Calculated properties

A C_i center in diamond cubic Si (charge 0, C2v symmetry, local vibrational mode: the 2nd highest of 2, mainly a stretch of Si-C) was studied in r2SCAN, where its harmonic isotopic shift Δν relative to ¹²C on ¹³C labeling of the defect's C atom equals -26.8 cm^-1 and its change in harmonic wavenumber when one silicon-28 atom 1.73 Å from the defect's carbon is replaced by silicon-30 equals -7.9 cm^-1.
The V_Ga–H_i complex in hexagonal GaN (charge -2, Cs symmetry, local vibrational mode: the 4th highest of 4, mostly of atoms other than the defect's H, in a phonon gap) was studied in r2SCAN (remark: its lab check passed, but had no case like this), where its change in harmonic wavenumber upon deuteration at the defect's H site equals -11.3 cm^-1, its harmonic isotopic frequency ratio ω_H/ω_D (D substituted for the H atom of the defect) equals 1.024 and its Δω_harm (¹⁴N → ¹⁵N at an N site 1.03 Å from the defect H) equals -11.2 cm^-1.
Within r2SCAN, B on Si's site next to P on Si's site in α-quartz SiO2 in P3221 (charge 0, C1 symmetry, local vibrational mode: the 3rd highest of 6, mainly a stretch of O-P) (remark: its lab check passed, but had no case like this) is found to have a harmonic vibrational frequency shift on substituting ¹⁰B for the defect's ¹¹B of 1.5 cm^-1 and a harmonic wavenumber shift Δν for ¹⁸O-for-¹⁶O substitution at one oxygen atom 1.46 Å from the defect's phosphorus of -32.1 cm^-1.
Within r2SCAN, the V_Hf–H_i complex in monoclinic HfO2 in P21/c (charge -1, at a 3-fold site of O, C1 symmetry, local vibrational mode: the 2nd highest of 3, shared by the defect's O and H) (remark: its lab check passed, but had no case like this; the structure may be metastable in r2SCAN; the structure changed as it relaxed) is found to have a change in harmonic wavenumber upon deuteration at the defect's H site of -6.4 cm^-1, a harmonic isotopic frequency ratio ω_H/ω_D (D substituted for the H atom of the defect) of 1.007, a Δω_harm (¹⁶O → ¹⁸O at the defect O) of -8.1 cm^-1 and a Δω_harm (¹⁶O → ¹⁸O, one O at 1.47 Å from the defect O) of -7.0 cm^-1.
The N_O–V_Ga complex in beta-Ga2O3 in C2/m (charge +3, at a 4-fold site of Ga and a 3-fold site of O, C1 but nearly Cs symmetry, local vibrational mode: the highest of 3) was studied in r2SCAN (remark: its lab check passed, but had no case like this; the defect's name may not fit its relaxed structure), where its harmonic ¹⁴N → ¹⁵N isotope shift for the defect N atom equals -26.2 cm^-1.
The Sn_Ge–H_i complex in zinc-blende Si0.5Ge0.5 in F-43m (an ordered alloy, charge -1, C3v symmetry, local vibrational mode: the highest of 4, mainly a stretch of Si-H) was studied in r2SCAN (remark: the cell may be too small; rough, as the stretch pulls hard on its neighbours), where its change in harmonic wavenumber upon deuteration at the defect's H site equals -418.5 cm^-1 and its harmonic isotopic frequency ratio ω_H/ω_D (D substituted for the H atom of the defect) equals 1.399.
Within r2SCAN, the Ta_Hf–H_i complex in ordered Hf0.5Zr0.5O2 in Pc (polar orthorhombic phase, Hf and Zr in alternate (001) planes, charge 0, C1 symmetry, local vibrational mode: the 2nd highest of 3) is found to have a change in harmonic wavenumber upon deuteration at the defect's H site of -338.2 cm^-1 and a harmonic isotopic frequency ratio ω_H/ω_D (D substituted for the H atom of the defect) of 1.364.
The C_O–N_O complex in alpha-Al2O3 (charge -1, C1 symmetry, local vibrational mode: the only one) was studied in r2SCAN (remark: its lab check passed, but had no case like this), where its harmonic isotopic shift Δν relative to ¹²C on ¹³C labeling of the defect's C atom equals -28.8 cm^-1 and its harmonic ¹⁴N → ¹⁵N isotope shift for the defect N atom equals -0.6 cm^-1.